DFT results

A (100)-oriented surface of SrSc2O4 (No. 63) (top layer SrSc2O4, then SrSc2O4) was studied in DFT (r2SCAN), where its E_surf equals 1.47 J/m2.
The C–O exchange defect in MnH2CPO6 (No. 12) (charge: 0) was studied in r2SCAN+U (remark: ends as another defect, in which an exchanged atom lies far from the site that it was given), where its site-exchange energy for two neighboring atoms equals 4.90 eV.
Within r2SCAN+U, a (111)-oriented surface of spinel Ni2GeO4 (top layer half a layer of Ni, then 4 O) is found to have a local magnetic moment of the topmost Ni atoms of 1.53 Bohr magnetons.
A substitutionally disordered alloy of SrRhIr (No. 227) was studied in DFT (r2SCAN), where its ΔE_mix equals -4.4 meV/atom, its regular-solution interaction parameter equals -0.027 eV per shared site, its spin magnetisation per atom equals 0.18 Bohr magnetons per atom, its crystallographic density Dx equals 11.14 g/cc and its deviation from Vegard's law, (V − V_Vegard)/V_Vegard equals 0.0 %.
Within hybrid DFT (HSE06), a N vacancy defect in Ga3AlN4 (No. 215) is found to have a (0/-1) acceptor level above the valence band of 3.57 eV and a (0/-1) acceptor level below the conduction band of 0.06 eV.
Within r2SCAN+rVV10 with HSE06 band edges, Ba on Mg's site in BaMg5Bi4 (P-3m1) (site 1b at 0 0 0.5, in the growth that favours it most) is found to have a defect formation energy E^f for a mid-gap Fermi level of 0.81 eV.
Within DFT (r2SCAN), dilute O on the C site in hexagonal WC is found to have a ΔH_sol at saturation of 0.64 eV and a solute-induced volume change of -0.1 Å³ per solute atom.
Within r2SCAN+rVV10, an electron trapped by its own lattice distortion in Bi3B5O12 (No. 62) is found to have a self-trapping energy EST of 0.66 eV, an Ec − Et of 2.19 eV, a distortion energy E_dist of 1.53 eV and a migration barrier of 0.37 eV.
Within DFT (r2SCAN), a (100)-oriented surface of V2FeGe (No. 40) (top layer half a layer of V, then VFeGe) is found to have an E_surf of 2.20 J/m2.
Within r2SCAN with HSE06 band edges, Li on the Sr site in SrGeO3 (No. 2) (2i, frac. coords. 0.42 0.84 0.99, growth conditions minimizing the defect's E_form) (remark: further charges may be stable) is found to have a defect formation energy at the valence band maximum (q = 0) of 2.05 eV and a defect formation energy at the valence band maximum (q = -1) of 3.63 eV.
The (101) surface of Co2ZnGa (I4/mmm) (ending in half a plane of Zn over Co) was studied in DFT (r2SCAN), where its scalar surface stress ½ Tr f (positive if tensile) equals 0.5 N/m.
A (100)-oriented surface of TlAgTe (No. 62) (top layer Tl, then Ag, from the bulk band edges) was studied in hybrid DFT (HSE06), where its electron affinity (EA) equals 3.37 eV.
Within DFT (r2SCAN), a substitutionally disordered alloy of Cu1.25Au0.75O (No. 224) is found to have an enthalpy of formation of -0.29 eV/atom.
A neutral Al vacancy defect in chalcopyrite GaAlN2 (in the aluminum-rich limit) was studied in DFT (r2SCAN), where its formation energy before relaxation equals 10.12 eV and its change in total magnetic moment equals 3 Bohr magnetons.
Within DFT (r2SCAN), a (01-11)-oriented surface of 1T-LiVS2 (top layer S, then Li and V) is found to have a vacuum work function of 3.98 eV.
Within r2SCAN+rVV10, a (010)-oriented surface of Nb2PS10 (No. 18) (top layer S, then 4 S, from the bulk band edges) is found to have an electron affinity (EA) of 4.39 eV.
A (100)-oriented surface of V2P (No. 62) (top layer half a layer of P, then V) was studied in DFT (r2SCAN), where its E_surf equals 2.31 J/m2.
Within r2SCAN+rVV10, the (010) surface of Ba2GeAs2 (P21/c) (ending in Ba over Ba and 2 As, from the bulk band edges) is found to have an electron affinity (EA) of 2.01 eV.
The Ca-Si pair (Ca_Y–Si_Y) in cubic Y2O3 was studied in hybrid DFT (HSE06), where its pairing energy (Fermi energy at mid-gap, positive means attraction) equals 0.46 eV and its pairing energy (neutral pair from neutral constituents, positive means attraction) equals 4.81 eV.
Within r2SCAN with HSE06 band edges, C on O's site in cristobalite-type BAsO4 (I-4) (remark: further charges may be stable) is found to have a number of unpaired spins in charge state +4 of 0.00, a number of unpaired spins in charge state +2 of 0.00, a number of unpaired spins in charge state +1 of 1, a number of unpaired spins in charge state 0 of 0.00 and a number of unpaired spins in charge state -2 of 0.00.
Within DFT (r2SCAN), a (10-1)-oriented surface of alpha-LaB3O6 (top layer 2 O, then B, from the bulk band edges) is found to have an ionisation energy of 6.88 eV.
Within hybrid DFT (HSE06), a (001)-oriented surface of RbIn3S5 (No. 10) (top layer half a layer of Rb, then S, from the bulk band edges) is found to have an electron affinity (EA) of 3.56 eV.
The Mg self-interstitial in Na6MgS4 (No. 186) was studied in r2SCAN with HSE06 band edges (remark: further charges may be stable), where its ZPL (h⁺ capture at q = 0) equals 3.22 eV, its reorganization energy for hole capture by the q = 0 defect equals 1.07 eV, its average phonon energy ⟨ħω⟩ for hole trapping at a defect of charge 0 equals 27 meV, its lower bound on the Huang–Rhys factor S for hole capture in charge state 0 equals 39.6, its classical barrier ΔEb for non-radiative hole capture in the 0 charge state equals 1.09 eV and its emission peak energy for radiative hole capture in charge state 0 equals 2.16 eV.
Within r2SCAN with HSE06 band edges, As on Zn's site in wurtzite ZnO (P63mc) (remark: further charges may be stable) is found to have a (+3/+1) transition level above the valence band of 1.61 eV and a (+3/+1) transition level below the conduction band of 0.92 eV.
The (101) surface of Rb2RuO4 (Pnma) (ending in half a plane of O over half a plane of O and RuO2, from the bulk band edges) was studied in hybrid DFT (HSE06), where its ionisation energy equals 5.83 eV.
Within r2SCAN with HSE06 band edges, interstitial Li in WO3 (Pbcn) (in the growth that favours it most) is found to have a defect formation energy at the valence band maximum (q = +1) of -2.65 eV and a defect formation energy at the valence band maximum (q = 0) of 0.22 eV.
Within r2SCAN+U, a (01-12)-oriented surface of FeGaF6 (No. 148) (top layer half a layer of F, then 2 F, FeGa, 2 F and 2 F) is found to have a calculated electronic band gap of the surface of 2.87 eV.
A neutral Cr vacancy in alpha-MnMoO4-type CrVO4 (C2/m) (site 4g at 0 0.18 0, Cr-rich) was studied in r2SCAN+U, where its energy of formation equals 8.37 eV.
Mg on Al's site next to a vacancy of Al in θ-Al2O3 (C2/m) was studied in hybrid DFT (HSE06) (remark: Mg_Al–v_Al(+2) can rearrange into a lower defect; the host may rearrange around Mg_Al–v_Al(+2); Mg_Al–v_Al can rearrange into a lower defect; v_Al(+2) can rearrange into a lower defect; the host may rearrange around v_Al(+2)), where its pairing energy (Fermi energy at the valence band edge, positive means attraction) equals 0.59 eV.
Mg on the Y site in RbYS2 (No. 166) (Δμ at the growth limit of lowest defect ΔHf) was studied in r2SCAN+rVV10 with HSE06 band edges, where its defect formation energy at the valence band maximum (q = +1) equals 1.03 eV, its defect formation energy at the valence band maximum (q = 0) equals 1.38 eV and its defect formation energy at the valence band maximum (q = -1) equals 2.05 eV.
A (001)-oriented surface of FeNiAl2 (No. 123) (top layer half a layer of Al, then FeNi) was studied in DFT (r2SCAN), where its scalar surface stress ½ Tr f (positive if tensile) equals 2.8 N/m.
A (101)-oriented surface of NaTbP2S6 (No. 2) (top layer 2 S, then S, from the bulk band edges) was studied in DFT (r2SCAN) (remark: 4f levels left out), where its electron affinity (EA) equals 3.33 eV.